At the DFT-r2SCAN level, a neutral Si vacancy defect (VSi) (next to 2 Si and 2 Sn) in SnSi3 (tin silicide) (space group Cmcm) (32 atoms/cell) shows a calculated highest occupied to lowest unoccupied eigenvalue gap of 0.000 eV.

At the r2SCAN+rVV10 level, a neutral Sn interstitial (Sn(i)) in HfS2Se2Sn (space group P2/m) (24 atoms/cell) shows a calculated highest occupied to lowest unoccupied eigenvalue gap of 0.000 eV.